Sn4Ge3Si5 (space group Cm) (at 8 GPa) was studied in GGA-PBE (remark: doubtful: the gap is so narrow that the bands may be crossed or inverted), where its calculated lowest direct bandgap equals 0.076 eV.

InAlO₃ (space group No. 161) (+2% uniaxial strain along [1-100]) was studied in HSE06@PBE, where its calculated lowest direct bandgap equals 3.987 eV.